Compound & Symmetry & Functional & Site-averaged ACBN0 Hubbard correction U for the p manifold of the anion with the highest electronegativity [eV] \\
\hline
triclinic F4 N2 Ni1 O2 & P$\bar{1}$, no. 2 & PBEsol with ACBN0's U's & 7.1 \\